Simulation summary

Crystal	System	Theory	Remark	BDE at 0 K [eV]
the gas-phase dissociation Hf(NH2)(NMe2) → Hf(NMe2) + NH2	-	B2GP-PLYP-D3(BJ)//ωB97X-D3(BJ)	not checked against measurements	4.46
gas-phase dissociation Ir(Me-amd)(C2H4)2 → Ir(Me-amd)(C2H4) + C2H4	Me-amd: N,N'-dimethylacetamidinato	B2GP-PLYP-D3(BJ)//ωB97X-D3(BJ)	not checked against measurements	2.29
cleavage of the CHF₂CFOCH₂CF₃–F bond in gas-phase CF₃CH₂OCF₂CHF₂	parent molecule: 1,1,2,2-tetrafluoroethyl 2,2,2-trifluoroethyl ether	r2SCAN-D4//ωB97X-D3(BJ)	not checked against measurements	5.09
the gas-phase dissociation InBr3(OMe2) → InBr2(OMe2) + Br	-	r2SCAN-D4//ωB97X-D3(BJ)	not checked against measurements	3.37
cleavage of the SiHF₂–H bond in gas-phase SiH₂F₂	-	r2SCAN-D4//ωB97X-D3(BJ)	not checked against measurements	3.87
gas-phase dissociation HfMe → Hf + CH3	-	CCSD(T)//ωB97X-D3(BJ)	not checked against measurements; an atom's spin-orbit lowering may be too small	2.97
the gas-phase dissociation SiEt3Cl → SiEt2Cl + C2H5	-	ωB97M-V//ωB97X-D3(BJ)	not checked against measurements	3.86
the gas-phase dissociation S2F2 → SF + SF	parent molecule: disulfur difluoride	PBE0-D3(BJ)//ωB97X-D3(BJ)	not checked against measurements	3.41
gas-phase dissociation Sn(tBu)(NMe2) → Sn(tBu) + NMe2	-	r2SCAN-D4//ωB97X-D3(BJ)	not checked against measurements	2.50
cleavage of the VCl₃–O bond in gas-phase VOCl₃	-	r2SCAN-D4//ωB97X-D3(BJ)	not checked against measurements	6.13
gas-phase dissociation Bi(OMe)3 → Bi(OMe)2 + OCH3	-	ωB97M-V//ωB97X-D3(BJ)	not checked against measurements	2.72
gas-phase dissociation Ti(NEt2) → Ti + NEt2	-	PBE0-D3(BJ)//ωB97X-D3(BJ)	not checked against measurements; a ground state's spin is unsure	3.08
removal of NCO from gaseous SnCl₃(NCO) to leave SnCl₃	-	ωB97M-V//ωB97X-D3(BJ)	not checked against measurements	3.47
removal of NH₂ from gaseous GeH(NH₂)₂ to leave GeH(NH₂)	-	r2SCAN-D4//ωB97X-D3(BJ)	not checked against measurements	1.89
gas-phase dimer dissociation [GaH₃]2 → 2 GaH₃	-	r2SCAN-D4//ωB97X-D3(BJ)	not checked against measurements	1.19
gas-phase dissociation ZnHEt → ZnEt + H	-	r2SCAN-D4//ωB97X-D3(BJ)	not checked against measurements	3.22
the gas-phase dissociation GeHMe → GeMe + H	-	r2SCAN-D4//ωB97X-D3(BJ)	not checked against measurements	2.82
the gas-phase dissociation CHBrI2 → CHI2 + Br	-	PBE0-D3(BJ)//ωB97X-D3(BJ)	not checked against measurements	2.44
cleavage of the ZrHF₂–H bond in gas-phase ZrH₂F₂	-	B2GP-PLYP-D3(BJ)//ωB97X-D3(BJ)	not checked against measurements	3.06
gas-phase dissociation AlH2(OtBu) → AlH(OtBu) + H	-	B2GP-PLYP-D3(BJ)//ωB97X-D3(BJ)	not checked against measurements	3.50
gas-phase dissociation AsH2Et → AsHEt + H	-	B2GP-PLYP-D3(BJ)//ωB97X-D3(BJ)	not checked against measurements	3.02
the gas-phase dissociation Ni(CO)2(thf) → Ni(CO)2 + THF	thf: tetrahydrofuran	ωB97M-V//ωB97X-D3(BJ)	not checked against measurements	0.72
the gas-phase dissociation AlMe2Et → AlMe2 + C2H5	-	r2SCAN-D4//ωB97X-D3(BJ)	not checked against measurements	2.97
removal of OH from gaseous RhO(OH)₂ to leave RhO(OH)	-	B2GP-PLYP-D3(BJ)//ωB97X-D3(BJ)	not checked against measurements	3.12